Calculated properties

We ran r²SCAN on an excess carbon atom in a-Ti$_{47}$N$_{33}$O$_{20}$ (in one cell, at the highest saddle of the easiest endless path, with nearby atoms N 1.83, Ti 1.95, Ti 1.96, Ti 2.11, Ti 2.13 Å away) (remark: a learned potential made the glass) and found that its imaginary vibrational wavenumber of the carbon atom in a frozen host matrix, lowest of three modes is 378 1/cm, its second-highest of the three vibrational frequencies of C in the frozen host is 569 1/cm and its frequency of the highest of three localized C vibrations with the host held fixed is 793 1/cm.